We ran optB86b-vdW on a bilayer of GaSe-type GaInSe2 (Se-Ga-In-Se from the bottom) in AbbA CaaC stacking (sites lettered from the bottom, anions in capitals) (remark: not checked against measurements; sensitive to the choice of valence shells) and found that its energy relative to AbbA BccB stacking is 4.33 meV per unit cell and its interlayer spacing between the facing atomic planes is 3.122 Å.
We ran LDA on r²SCAN+rVV10 geometries on an unsupported 6-cation-layer Hf$_{0.5}$Zr$_{0.5}$O$_2$ (001) slab cleaved from the monoclinic P21/c phase (Hf and Zr in alternate planes, 2×1 cell, bare, doped with 1 Ce for Hf per 53 Å² cell, dopants in the middle layers) (remark: not checked against measurements) and found that its solution energy (taking up fluorite CeO2 and giving off monoclinic HfO2) is 0.654 eV per Ce.
We ran rev-vdW-DF2 on the band of the twist of SiH2 bonded to two Ge (one mode per cell) at the reacting site before the step SiH2* → SiH* + H* (bridging neighbouring atoms of two dimers in one row (Ge and Ge)) on otherwise clean Si(001)-2×1 (2.4 nm² cell) and found that its harmonic wavenumber is 545 cm-1.
We ran rev-vdW-DF2 on Al(CH$_3$O)(CH$_3$)$_2$* on Al-terminated D0₂₃ (tI16) ZrAl$_3$(110) (remark: some starts fell apart, so it may be short-lived) and found that its C-O bond length within the adsorbate is 1.44 Å.
When antimony on the tantalum site (Sb$_{\mathrm{Ta}}$) in TaSi$_2$ (tantalum disilicide) (space group P6$_2$22) (rich limits set by the pure elements or spontaneous vacancies, ignoring other compounds) is calculated with PBEsol on r²SCAN geometries (remark: not checked against measurements), the solution energy (Ta-rich, Sb from bulk Sb) is 5.73 eV and the solution energy (Si-rich, Sb from bulk Sb) is 3.98 eV.
When the reaction Al(CH3CH(CH2)CH3)3* → Al(CH3CH(CH2)CH3)2* + CH3CH(CH2)CH3* on Al/Ni-terminated NiAl(110) precovered with 6.1 Cl per nm² (1.64 nm² cell) is calculated with harmonic transition-state theory on RPBE//rev-vdW-DF2 (remark: the layer rearranges into a higher form than its reference, and a lower one may exist; an adsorbed state may be short-lived; it may split as it lands; the saddle has no imaginary mode on a rigid slab; the search may have missed a lower arrangement of the layer; the saddle is mainly another motion than the bond's breaking; may be too fast, as any rise to the separated fragments isn't counted; the reactant is unbound in this method, so this means little), the log10 of the forward rate constant in s⁻¹ (200 °C) is 4.0, the log10 of the forward rate constant in s⁻¹ (300 °C) is 5.4 and the log10 of the forward rate constant in s⁻¹ (400 °C) is 6.4.
We ran optB86b-vdW on r²SCAN geometries on vacancy-mediated migration of beryllium in TiSi (titanium monosilicide) (space group Pnma) (on Si's site, paired with a vacancy of Si, axes b < c < a) (remark: not checked against measurements) and found that its solute-vacancy binding energy (positive if they attract) is -0.07 eV.
When C on N's site next to Li on Al's site in wurtzite AlN (space group P63mc) (charge -2, spin 1/2, about C3v symmetry, nucleus: Al with 4 N at 1.83 to 1.91 Å, 4.88 Å from the atom with the most spin, mean of 3 alike) is calculated with r²SCAN on HSE06 geometries (remark: the isotropic part lacks core polarization), the isotropic ²⁷Al hyperfine coupling a is 3.24 MHz and the axial ²⁷Al hyperfine coupling b (A∥ = a + 2b) is 0.49 MHz.